Q: What does r2SCAN give for tetragonal Zr₃P (P4₂/n, tetragonal)?
A: The C11 is 222 GPa, the C12 is 84.0 GPa, the C13 is 79.4 GPa, the C33 is 227 GPa, the C44 is 64.0 GPa and the C66 is 74.0 GPa.